Calculated properties

rhombohedral GST-124 was studied in r2SCAN+rVV10, where its formation energy equals -0.10 eV per atom. Experimentally, it has a formation enthalpy of -79.14 kJ/mol (layered tetradymite-like, 298 K, silver-saturated, extrapolated from 455-505 K, EMF of galvanic cells).
Ag2SiTe3 in Cc, monoclinic was studied in r2SCAN+rVV10, where its formation energy equals -0.08 eV per atom.
Within r2SCAN, Y2CF in R-3m is found to have a formation energy of -1.73 eV per atom.
Within HSE06, sodium hexafluoroscandate in Ia-3, cubic is found to have a formation energy of -3.41 eV per atom.
BeTe2Zn in I-42d, tetragonal was studied in r2SCAN, where its formation energy equals -0.51 eV per atom.
Ba4Pd3Cu3 in R3m was studied in r2SCAN+rVV10, where its formation energy equals -0.31 eV per atom.
Cu2Gd2O10Sm2Ti in P21, monoclinic was studied in r2SCAN+U, where its formation energy equals -3.04 eV per atom.
AsSn3Te2 in P-3m1, trigonal was studied in r2SCAN+rVV10, where its formation energy equals -0.19 eV per atom.
In2O7SbY in Imma, orthorhombic was studied in r2SCAN, where its formation energy equals -2.24 eV per atom.
Within r2SCAN+rVV10, antimonic sulfide in P21, monoclinic is found to have a formation energy of -0.16 eV per atom.
As4Sn3 in R-3, rhombohedral was studied in r2SCAN, where its formation energy equals 0.00 eV per atom.
Within r2SCAN, Ag6Ca in I4/mmm, tetragonal is found to have a formation energy of -0.13 eV per atom.